Calculated properties

gaseous PH2Ph | PBE0-D3(BJ) (remark: a structure keeps a stray imaginary mode) | permanent electric dipole moment: 1.36 D | energy of the highest occupied molecular orbital: -7.34 eV | theoretical ΔE_HOMO-LUMO: 6.48 eV | zero-point vibrational energy: 285.0 kJ mol⁻¹ | standard molar entropy S°_m(298 K): 345 J/(mol K) | harmonic wavenumber of the strongest infrared band: 2391 cm^-1
gaseous BCl2(StBu), name: (tert-butanethiolato)dichloroborane | ωB97M-V without VV10//ωB97X-D3(BJ) | net dipole moment: 2.77 D
gaseous Mo(SiH3)(OH)Cl3 | ωB97X-D3(BJ) | net dipole moment: 3.11 D
free pair of neutral calcium and krypton atoms, lowest-energy state found, μ > 0 for Kr(δ+) polarity | scalar-relativistic r2SCAN | dipole moment μ at an interatomic distance of 2 Å: 2.04 D | dipole moment μ at an interatomic distance of 2.2 Å: 2.80 D | dipole moment μ at an interatomic distance of 2.4 Å: 3.23 D | dipole moment μ at an interatomic distance of 2.6 Å: 3.35 D | dipole moment μ at an interatomic distance of 2.8 Å: 3.20 D | dipole moment μ at an interatomic distance of 3 Å: 2.86 D
gaseous CuC10H22N3, the monomer of Cu2(C10H22N3)2 (C10H22N3 has SMILES CC(C)N=C([N-]C(C)C)NC(C)C), from the crystal with space group C2/c, 2 formula units per primitive cell | rev-vdW-DF2 | permanent electric dipole moment (μ): 1.36 D
an isolated pair of neutral He and Xe atoms, lowest electronic state found, positive if the Xe end is positive | scalar-relativistic r2SCAN | dipole moment μ at an interatomic distance of 0.1 Å: -0.03 D | dipole moment μ at an interatomic distance of 0.125 Å: 0.11 D | dipole moment μ at an interatomic distance of 0.15 Å: 0.63 D | dipole moment μ at an interatomic distance of 0.2 Å: 1.68 D | dipole moment μ at an interatomic distance of 0.25 Å: 0.41 D | dipole moment μ at an interatomic distance of 0.3 Å: 0.32 D
gaseous SiH2IOCH3 | ωB97X-D3(BJ) | net dipole moment: 1.57 D
gaseous cyclo[C(CCH)CHCHCHCHCH] | PBE0-D3(BJ) | molecular dipole: 0.72 D | HOMO level: -6.90 eV | theoretical E_LUMO − E_HOMO: 5.82 eV | ZPE: 289.1 kJ mol⁻¹ | S° at 298 K: 326 J/(mol K)
free pair of neutral yttrium and xenon atoms, lowest-energy state found, μ > 0 for Xe(δ+) polarity | scalar-relativistic r2SCAN | dipole moment μ at an interatomic distance of 0.35 Å: -2.59 D | dipole moment μ at an interatomic distance of 0.4 Å: -0.60 D | dipole moment μ at an interatomic distance of 0.45 Å: -1.91 D | dipole moment μ at an interatomic distance of 0.5 Å: -2.70 D | dipole moment μ at an interatomic distance of 0.6 Å: -2.90 D | dipole moment μ at an interatomic distance of 0.7 Å: 0.84 D
gaseous TeH(NHMe) | PBE0-D3(BJ) | permanent electric dipole moment: 1.22 D | energy of the highest occupied molecular orbital: -6.28 eV | theoretical ΔE_HOMO-LUMO: 5.21 eV | zero-point vibrational energy: 159.5 kJ mol⁻¹ | standard molar entropy S°_m(298 K): 309 J/(mol K) | harmonic wavenumber of the strongest infrared band: 2054 cm^-1
gaseous CH3SiH2SiH3 | ωB97X-D3(BJ) | net dipole moment: 0.92 D
gaseous LaCl3(C2H4), name: trichloro(ethylene)lanthanum | ωB97M-V without VV10//ωB97X-D3(BJ) | net dipole moment: 2.80 D
an isolated pair of neutral Li and Be atoms, lowest electronic state found, positive if the Be end is positive | scalar-relativistic r2SCAN | dipole moment μ at an interatomic distance of 1.2 Å: -1.93 D | dipole moment μ at an interatomic distance of 1.3 Å: -3.08 D | dipole moment μ at an interatomic distance of 1.4 Å: -3.01 D | dipole moment μ at an interatomic distance of 1.5 Å: -2.98 D | dipole moment μ at an interatomic distance of 1.6 Å: -2.98 D | dipole moment μ at an interatomic distance of 1.8 Å: -3.18 D
gaseous InCl(NMe2)2, name: chlorobis(dimethylamido)indium | ωB97M-V without VV10//ωB97X-D3(BJ) | net dipole moment: 2.86 D
gaseous Tm(C2H12B2N)3(thf) (C2H12B2N has SMILES [BH3-][N+]([BH3-])(C)C), from the crystal with space group P21/c, 4 formula units per primitive cell | rev-vdW-DF2 | permanent electric dipole moment (μ): 5.32 D | average thulium–oxygen bond length: 2.371 Å | average thulium–boron bond length: 2.785 Å
gaseous Sn(tBu), name: (tert-butyl)tin | ωB97M-V without VV10//ωB97X-D3(BJ) | net dipole moment: 0.49 D
free pair of neutral chromium and barium atoms, lowest-energy state found, μ > 0 for Ba(δ+) polarity | scalar-relativistic r2SCAN | dipole moment μ at an interatomic distance of 0.7 Å: 0.97 D | dipole moment μ at an interatomic distance of 0.8 Å: 2.34 D | dipole moment μ at an interatomic distance of 0.9 Å: 2.12 D | dipole moment μ at an interatomic distance of 1 Å: 2.26 D | dipole moment μ at an interatomic distance of 1.1 Å: 1.99 D | dipole moment μ at an interatomic distance of 1.2 Å: 0.69 D
free pair of neutral tantalum and osmium atoms, lowest-energy state found, μ > 0 for Os(δ+) polarity | scalar-relativistic r2SCAN | dipole moment μ at an interatomic distance of 1.6 Å: -0.99 D | dipole moment μ at an interatomic distance of 1.8 Å: -1.34 D | dipole moment μ at an interatomic distance of 2 Å: -1.68 D
gaseous Nb(CH3O)4(CH3) | ωB97X-D3(BJ) | net dipole moment: 1.62 D
gaseous VO(SiH2Cl)Cl2 | ωB97X-D3(BJ) (remark: a species has a lower, rearranged form) | net dipole moment: 0.56 D
gaseous InMe2(NSi2H6), name: (disilylamido)dimethylindium | ωB97M-V without VV10//ωB97X-D3(BJ) | net dipole moment: 2.78 D
free pair of neutral zirconium and silver atoms, lowest-energy state found, μ > 0 for Ag(δ+) polarity | scalar-relativistic r2SCAN | dipole moment μ at an interatomic distance of 0.7 Å: -4.92 D | dipole moment μ at an interatomic distance of 0.8 Å: -4.48 D | dipole moment μ at an interatomic distance of 0.9 Å: -4.76 D | dipole moment μ at an interatomic distance of 1 Å: -5.23 D | dipole moment μ at an interatomic distance of 1.1 Å: -5.59 D | dipole moment μ at an interatomic distance of 1.2 Å: -5.76 D
free pair of neutral hydrogen and tantalum atoms, lowest-energy state found, μ > 0 for Ta(δ+) polarity | scalar-relativistic r2SCAN | dipole moment μ at an interatomic distance of 0.7 Å: 0.51 D | dipole moment μ at an interatomic distance of 0.8 Å: 0.67 D | dipole moment μ at an interatomic distance of 0.9 Å: 0.78 D | dipole moment μ at an interatomic distance of 1 Å: 0.91 D | dipole moment μ at an interatomic distance of 1.1 Å: 1.00 D | dipole moment μ at an interatomic distance of 1.2 Å: 1.07 D
gaseous Si(nBu)(NMe2)3 | PBE0-D3(BJ) | permanent electric dipole moment: 0.32 D | energy of the highest occupied molecular orbital: -5.72 eV | theoretical ΔE_HOMO-LUMO: 5.46 eV | zero-point vibrational energy: 976.4 kJ mol⁻¹ | standard molar entropy S°_m(298 K): 607 J/(mol K) | harmonic wavenumber of the strongest infrared band: 2974 cm^-1
gaseous Rh(allyl)3 | PBE0-D3(BJ) | permanent electric dipole moment: 0.40 D | energy of the highest occupied molecular orbital: -5.99 eV | theoretical ΔE_HOMO-LUMO: 5.68 eV | zero-point vibrational energy: 561.8 kJ mol⁻¹ | standard molar entropy S°_m(298 K): 432 J/(mol K) | harmonic wavenumber of the strongest infrared band: 3147 cm^-1
gaseous CuCl, name: copper monochloride | ωB97M-V without VV10//ωB97X-D3(BJ) | net dipole moment: 5.22 D
gaseous Si(iBu)(NMe2)3 | PBE0-D3(BJ) | permanent electric dipole moment: 0.38 D | energy of the highest occupied molecular orbital: -5.73 eV | theoretical ΔE_HOMO-LUMO: 5.47 eV | zero-point vibrational energy: 976.2 kJ mol⁻¹ | standard molar entropy S°_m(298 K): 597 J/(mol K) | harmonic wavenumber of the strongest infrared band: 1021 cm^-1
gaseous TaCl4(OtBu) | PBE0-D3(BJ) | permanent electric dipole moment: 4.89 D | energy of the highest occupied molecular orbital: -8.38 eV | theoretical ΔE_HOMO-LUMO: 5.32 eV | zero-point vibrational energy: 344.1 kJ mol⁻¹ | standard molar entropy S°_m(298 K): 521 J/(mol K) | harmonic wavenumber of the strongest infrared band: 1068 cm^-1
gaseous TiCpBr, name: bromo(cyclopentadienyl)titanium | ωB97M-V without VV10//ωB97X-D3(BJ) | net dipole moment: 3.59 D
gaseous GaCl2(PH3), name: dichloro(phosphine)gallium | ωB97M-V without VV10//ωB97X-D3(BJ) | net dipole moment: 5.18 D
free pair of neutral carbon and selenium atoms, lowest-energy state found, μ > 0 for Se(δ+) polarity | scalar-relativistic r2SCAN | dipole moment μ at an interatomic distance of 0.9 Å: 2.88 D | dipole moment μ at an interatomic distance of 1 Å: 3.37 D | dipole moment μ at an interatomic distance of 1.1 Å: 3.50 D | dipole moment μ at an interatomic distance of 1.2 Å: 3.45 D | dipole moment μ at an interatomic distance of 1.3 Å: 3.29 D | dipole moment μ at an interatomic distance of 1.4 Å: 3.05 D
gaseous ZrI4 | PBE0-D3(BJ) | molecular dipole: 0.00 D | HOMO level: -7.91 eV | theoretical E_LUMO − E_HOMO: 4.90 eV | ZPE: 7.1 kJ mol⁻¹ | S° at 298 K: 421 J/(mol K)